First-principles data

rev-vdW-DF2 gives dissociation of H from adsorbed AlH3(N(CH3)3), leaving AlH2(N(CH3)3)* with H* also adsorbed, at Cu(111) (remark: this method missed its lab check; it probably has a faster way to split) an activation barrier from the adsorbed reactant of 0.08 eV and an energy of the transition state relative to the gas-phase reactant of -1.47 eV. optB88-vdW//rev-vdW-DF2 gives the elementary step C2H5(ad) → CH3(ad) + CH2(ad) on ε-TaN(10-11) terminated by N atoms (remark: the same calculation in rev-vdW-DF2 missed its lab check) an activation barrier from the adsorbed reactant of 1.23 eV. rev-vdW-DF2 gives the reaction HCl* → Cl* + H* on Si-terminated IrSi(011) (axes b < a < c) (remark: this method missed its lab check) an activation barrier from the adsorbed reactant of 0.08 eV and an energy of the transition state relative to the gas-phase reactant of -0.26 eV. optB88-vdW//rev-vdW-DF2 gives the reaction Al(C2H5)2F* → Al(C2H5)F* + C2H5* on Al-terminated γ-TiAl(110) (remark: the same calculation in rev-vdW-DF2 missed its lab check) an activation barrier from the adsorbed reactant of 0.05 eV and an energy of the transition state relative to the gas-phase reactant of -1.56 eV. r²SCAN+rVV10//rev-vdW-DF2 predicts that Ta(CH3)2Cl2* → Ta(CH3)2Cl* + Cl* on the Al-terminated Al3Ta(110) surface (remark: the same calculation in rev-vdW-DF2 missed its lab check) has an activation barrier from the adsorbed reactant of 0.58 eV. RPBE//rev-vdW-DF2 predicts that the dissociation of adsorbed CCHCH2CCCH2CH2CO into adsorbed CCHCHCCCH2CH2CO and H on Ru(0001) has an activation barrier from the adsorbed reactant of 0.69 eV. optB88-vdW//rev-vdW-DF2 gives the dissociation of adsorbed Rh(C2H5)Cl2 into adsorbed Rh(C2H4)Cl2 and H on Rh(111) (remark: the same calculation in rev-vdW-DF2 missed its lab check) an activation barrier from the adsorbed reactant of 0.64 eV. rev-vdW-DF2 predicts that the reaction CH2C(O)CCO* → CHC(O)CCO* + H* on Ir(211) (remark: this method missed its lab check) has an activation barrier from the adsorbed reactant of 0.64 eV. RPBE//rev-vdW-DF2 gives N2H4(ads) → NH2NH(ads) + H(ads) on Mo(110) at an O precoverage of 8.0 nm⁻² (supercell area of 1.12 nm²) (remark: the barrier may be too high, as the path starts above the reactants' lowest state) an activation barrier from the adsorbed reactant of 1.17 eV, a reverse activation barrier from the separately adsorbed products of 1.74 eV and an energy of the transition state less that on the clean surface, both relative to the gas of 0.60 eV. rev-vdW-DF2 gives the splitting of surface-bound C2H4 into surface-bound CH2CH and one hydrogen adatom on the silicon/titanium-terminated (131) face of C54 TiSi2 (a-axis shortest, c-axis longest) (remark: this method missed its lab check; the barrier may be too low, as DFT didn't follow the whole path) an activation barrier from the adsorbed reactant of 0.85 eV and an energy of the transition state relative to the gas-phase reactant of -0.50 eV. r²SCAN+rVV10//rev-vdW-DF2 predicts that the decomposition of chemisorbed or physisorbed CHOH to surface-bound HCO and H on Ni/Si-terminated NiSi(111) (remark: the same calculation in rev-vdW-DF2 missed its lab check) has an activation barrier from the adsorbed reactant of 0.51 eV. optB88-vdW//rev-vdW-DF2 gives the surface reaction cyclo[C(CH3)(SiH3)CHCHCHCH](ads) → cyclo[C(CH3)(SiH2)CHCHCHCH](ads) + H(ads) on PtSi(011) (Si termination, b < a < c setting) (remark: the same calculation in rev-vdW-DF2 missed its lab check; the barrier may be too low, as DFT didn't follow the whole path) an activation barrier from the adsorbed reactant of 0.37 eV and an energy of the transition state relative to the gas-phase reactant of -1.43 eV. r²SCAN+rVV10//rev-vdW-DF2 gives AlH(CH3)2Cl* → Al(CH3)2Cl* + H* on the Al-terminated RuAl(100) surface (remark: the same calculation in rev-vdW-DF2 missed its lab check) an activation barrier from the adsorbed reactant of 0.82 eV. r²SCAN+rVV10//rev-vdW-DF2 gives the dissociation of adsorbed Al(C2H5)I2 into adsorbed AlI2 and C2H5 on the Al-terminated Al3Ti(110) surface (remark: the same calculation in rev-vdW-DF2 missed its lab check) an activation barrier from the adsorbed reactant of 0.30 eV and an energy of the transition state relative to the gas-phase reactant of -1.84 eV. rev-vdW-DF2 predicts that SiHCH2CHCH2* → CH2CHCH2* + SiH* over Ni-terminated δ-Ni2Si (100) (b < a < c) (remark: this method missed its lab check) has an activation barrier from the adsorbed reactant of 0.66 eV. optB88-vdW//rev-vdW-DF2 gives SiHCl* → SiCl* + H* on the Si-terminated CoSi2(111) surface (remark: the same calculation in rev-vdW-DF2 missed its lab check) an activation barrier from the adsorbed reactant of 0.96 eV. optB88-vdW//rev-vdW-DF2 predicts that the decomposition of chemisorbed or physisorbed CH3Cl to surface-bound CH3 and Cl on N/Ti-terminated TiN(100) (remark: the same calculation in rev-vdW-DF2 missed its lab check; a structure isn't fully relaxed) has an activation barrier from the adsorbed reactant of 0.33 eV and an energy of the transition state relative to the gas-phase reactant of -0.20 eV. optB88-vdW//rev-vdW-DF2 predicts that the reaction AlCpCl2* → AlCpCl* + Cl* on Al-terminated θ-CuAl2(001) (remark: the same calculation in rev-vdW-DF2 missed its lab check; the saddle has no imaginary mode on a rigid slab) has an activation barrier from the adsorbed reactant of 0.46 eV and an energy of the transition state relative to the gas-phase reactant of -1.43 eV. r²SCAN+rVV10//rev-vdW-DF2 gives the decomposition of chemisorbed or physisorbed AlH3F to surface-bound AlH3 and F on Al/Ir-terminated IrAl(110) (remark: the same calculation in rev-vdW-DF2 missed its lab check) an activation barrier from the adsorbed reactant of 1.32 eV. optB88-vdW//rev-vdW-DF2 predicts that the reaction CH3CCHC(CH2)O* → CH3CCHCCH2* + O* on Si-terminated NiSi2(111) (remark: the same calculation in rev-vdW-DF2 missed its lab check; the barrier may be too low, as DFT didn't follow the whole path) has an activation barrier from the adsorbed reactant of 0.82 eV. rev-vdW-DF2 predicts that the decomposition of chemisorbed or physisorbed CH3CHCHC to surface-bound CH2CHCHC and H on Al/Sc-terminated Al3Sc(111) (remark: this method missed its lab check) has an activation barrier from the adsorbed reactant of 0.81 eV. rev-vdW-DF2 predicts that the decomposition of chemisorbed or physisorbed SiCl2N(CH3)2 to surface-bound SiClN(CH3)2 and Cl on Co/Si-terminated CoSi(100) (remark: this method missed its lab check) has an activation barrier from the adsorbed reactant of 0.61 eV. rev-vdW-DF2 predicts that the elementary step MoO2I2* + * → MoO2I* + I* on tetragonal MoSi2(112) with Si termination (remark: this method missed its lab check; the surface itself rearranges; the barrier may be too low, as DFT didn't follow the whole path) has an activation barrier from the adsorbed reactant of 0.06 eV. RPBE//rev-vdW-DF2 predicts that the reaction OH* → H* + O* on Sc/Si-terminated ScSi(010) (axes c < a < b) (remark: the program warned about an electronic state) has an activation barrier from the adsorbed reactant of 1.29 eV. RPBE//rev-vdW-DF2 gives the reaction CHOH* → COH* + H* on Ru/Si-terminated CsCl-type RuSi(110) an activation barrier from the adsorbed reactant of 0.87 eV. optB88-vdW//rev-vdW-DF2 gives the reaction C2H5* → C2H4* + H* on Si-terminated MnP-type RhSi(011) (axes b < a < c) (remark: the same calculation in rev-vdW-DF2 missed its lab check) an activation barrier from the adsorbed reactant of 1.41 eV.